Calculated properties

| Compound | Symmetry | Case | Theory | Remark | Result |
|---|---|---|---|---|---|
| •As≡Ga3 dangling bond with an added F, near the interface of HfO2 on GaAs(110) | - | 1.1 Å deep in GaAs from interface 2, the bottom (110) face of GaAs in contact with HfO2 | DFT-HSE06 | one site in one model; the passivant doesn't stay bonded at the defect; the defect moves or rebonds away from this site; its depth differs with its charge; this method missed its lab check | isotropic As-75 hyperfine coupling constant of the atom with the largest spin density, charge state -1 184.9 MHz |
| α-cristobalite SiO2(101) with 4.9 single silanols per nm² | - | band of the Si-O stretch of OH bonded to Si (mixed with the motion of the slab's own bonds; one mode per cell) at the reacting site before the step O-HfBr3* + H2S → O-HfBr2(SH)* + HBr (earlier: HfBr4 binds at O-H and loses Br as HBr), 1.6 nm² cell | HSE06-D3(BJ) | such values missed their lab check in r2SCAN+rVV10 | harmonic wavenumber 976 cm⁻¹ |
| rutile TiO2 | P42/mnm, tetragonal | point defect Vac_Ti, total magnetization (μB): 1 for q = -3, 0 for q = -4 | HISS | one charge is never the lowest (negative U); depends on the cell's size; such values missed their lab check | effective phonon frequency ħΩ for charge state -3 in the -3/-4 configuration coordinate diagram 39 meV; lattice relaxation energy in charge state -4, starting from the relaxed structure of charge state -3 1.82 eV; Huang–Rhys factor in charge state -4, starting from the geometry of charge state -3 38; effective phonon frequency ħΩ for charge state -4 in the -3/-4 configuration coordinate diagram 44 meV; emission linewidth at 0 K for electron capture by the -3 charge state 0.66 eV |
| tetragonal ZrSiO4 | I41/amd, tetragonal | point defect P_Si, charge -2, spin 1/2, about C1 symmetry, nucleus: Zr with 8 O at 2.10 to 2.34 Å, 3.1 Å from the atom with the most spin | PBEsol on HSE06 geometries | this charge is never the stable one; the isotropic part lacks core polarization | anisotropic component (A∥ − A_iso)/2 of the ⁹¹Zr hyperfine tensor -2.05 MHz |
| reaction SiH2Cl2* → SiHCl2* + H* on Ru/Si-terminated CsCl-type RuSi(110) precovered with 14.4 Si per nm² | - | slab area 0.97 × 10⁻¹⁴ cm² per cell | harmonic transition-state theory on optB88-vdW//rev-vdW-DF2 | the same calculation in rev-vdW-DF2 missed its lab check on clean surfaces' barriers | 200 °C forward rate constant, log10(k/s⁻¹) 4.7; 300 °C forward rate constant, log10(k/s⁻¹) 5.9; 400 °C forward rate constant, log10(k/s⁻¹) 6.9; log10 of the fraction of gas-phase collisions with the surface that lead to reaction at 300 °C -6.0 |
| amorphous Y2Si2O7 with one added Rh atom | - | q = +3, midgap Fermi level, mean over the most stable site in each supercell | r2SCAN+rVV10 on r2SCAN geometries | not checked against measurements; a learned potential made the glass | solution energy relative to bulk Rh 4.31 eV; solution energy referenced to the isolated Rh atom -1.48 eV |
| gaseous Te(tBu)F | - | name: (tert-butyl)fluorotellurium | binary-encounter-Bethe (BEB) theory on Hartree-Fock orbitals with an ωB97M-V threshold | this method missed its lab check | peak electron-impact total ionization cross section (TICS) 15.8 Å² |
| unmodified WO3(001) in the monoclinic phase | - | ordered monolayer of the carboxylic acid C12H25NO2 (R-COOH → RCOO* + H*, R = 11-aminoundecyl, H* on a surface anion) | BEEF-vdW on rev-vdW-DF2 geometries | this kind of calculation missed its lab check; at one density or more, protons moved, so the layer isn't quite the equation's product | packing density with the lower energy per molecule (1.84 vs. 3.69) 3.69 molecules/nm² |